Simulation summary

We ran r2SCAN+rVV10//rev-vdW-DF2 on the reaction MoO2(acac)2* → MoO2(CH3C(O)CHC(CH2)O)(acac)* + H* on Mo(321) precovered with 5.4 Si per nm² (1.67 nm² cell, acac: acetylacetonate) (remark: the same calculation in rev-vdW-DF2 missed its lab check on clean surfaces' barriers) and found that its intrinsic activation energy of the surface step, from the adsorbed reactant is 0.50 eV and its transition-state energy relative to the gas-phase reactant is -4.00 eV.